First-principles data

Task: estimate the DFT (PBEsol) result for body-centered tetragonal In (at 1.5 GPa).
Answer: phonon-limited resistivity at 300 K 6 μΩ cm
Experiment gives In (I4/mmm) at ambient pressure a resistivity of 8.75 μΩ cm (298 K, high purity).